[LDA] Cs₂RbAs (Fm-3m): theoretical band gap = 0.2 eV
[DD-RSH-CAM] ordered K₀.₅Li₀.₅SnBr₃ (R3): theoretical band gap = 4.0 eV
[rev-vdW-DF2] CsLaIn2I6 (R3), -0.8% biaxial strain in the (0001) plane: theoretical band gap = 1.9 eV
[rVV10] AsOF (P-1), at 4 GPa: theoretical band gap = 3.5 eV